Simulation summary

Zr3Al (I4/mmm) by DFT (r2SCAN) => shear modulus 50 GPa, Young's modulus 128 GPa [lab value: Zr3Al (L1_2, Pm-3m): Young's modulus 135 GPa]
Cu16GeB16Se15S16 (P1) by r2SCANh => volume 15.4 Å³/atom
Hf4TiTe4 (I4/m) by DFT (r2SCAN) => density 9.86 g/cm³, cohesive energy 5.08 eV/atom, states at Fermi level 0.539 per eV per atom
Bi3SnTa3WO16 (C2) by DFT (r2SCAN) => shear modulus 49 GPa, Young's modulus 126 GPa